Calculated properties

* unsupported (110) slab of rutile TiO₂ (space group P42/mnm) containing 6 cation layers, 2×1 cell, bare, doped with 1 N for O and 1 F for O per 38 Å² cell, dopants in the second cation layer: PBEsol on r2SCAN+rVV10 geometries (remark: the same calculation in r2SCAN+rVV10 missed its lab check) energy change on dopant segregation from the middle of the slab (negative if energetically preferred) 0.051 eV per N
* substrate-free (0001) slab of 6 cation planes cut from hexagonal La₂O₃ (space group P-3m1), indexed on a 3.9 × 3.9 × 6.1 Å cell, 2×2 cell, bare, doped with 2 N for O and 1 O vacancy per 53 Å² cell, dopants in the second cation layer: r2SCAN+rVV10 (remark: this method missed its lab check) energy change on dopant segregation from the middle of the slab (negative if energetically preferred) 0.112 eV per N
* C2/m β-Ga₂O₃ as a free-standing (100) film of 6 cation layers, indexed on a 12.2 × 3.0 × 5.8 Å cell, 2×1 cell, bare, doped with 2 N for O and 1 O vacancy per 35 Å² cell, dopants in the outermost cation layer: r2SCAN on r2SCAN+rVV10 geometries (remark: the same calculation in r2SCAN+rVV10 missed its lab check) energy change on dopant segregation from the middle of the slab (negative if energetically preferred) 0.028 eV per N
* a free-standing (101) film of 6 cation layers cut from tetragonal (P42/nmc) ZrO2, indexed on a 3.6 × 3.6 × 5.2 Å cell, with 2 H2O taken up on each face, doped with 2 N for O and 1 O vacancy per 45 Å² cell, dopants in the outermost cation layer: r2SCAN+rVV10 (remark: this method missed its lab check) energy change on dopant segregation from the middle of the slab (negative if energetically preferred) -1.727 eV per N